Calculated properties

With LAK on r2SCAN geometries, we obtain for an O atom (neighbours Zn at 1.90 Å (which has 4 O), In at 2.08 Å (4 O), In at 2.18 Å (5 O); 2.62 Å from the defect) at interstitial H (charge -1; as H on metal; nearest metals In at 1.9 Å, In at 2.1 Å, Ga at 3.1 Å, Ga at 3.1 Å and Zn at 3.4 Å) in InGaZnO4 in a low-density amorphous state at 5.24 g/cm³ (remark: such values missed their lab check; a learned potential made the glass; usually not the lowest form at this charge; the sign means little, as η is near 1) a ¹⁷O quadrupole coupling constant (C_Q) of -3.87 MHz and an EFG asymmetry parameter η of 0.92.

Calculations on the reaction O-[C5H13O2Si]* + HfCp(NMe2)3 → O-Hf(C5H5)(NMe2)2* + [C5H13O2Si]NMe2 (HfCp(NMe2)3 = (cyclopentadienyl)tris(dimethylamido)hafnium) at a full inhibitor layer of trimethoxy(propyl)silane (bound by Si(nPr)(OMe)3 + H* → SiC5H13O2* + CH4O; 2.8 per nm²), less one molecule per cell, on amorphous SiO2 with 4.1 OH per nm² (1.45 nm² cell, gas at 10 Pa) with transition-state theory on rev-vdW-DF2//r2SCAN+rVV10 (remark: not checked against measurements; an unconfirmed saddle; one patch of a glass that a learned potential made; the slab has a lower form; with estimated vibrations) yield a log10 of the first-order rate constant for reaction of the adsorbed species, in s⁻¹, at 250 °C of -16.4.